DFT results

formula, space group, method, calculated band gap [eV]
B6 Ta1 V1 W2, "I41md, #109", r2SCAN meta-GGA, 0.00
As4OS3·H2O, P1, DD-RSH-CAM with spin-orbit coupling, 2.80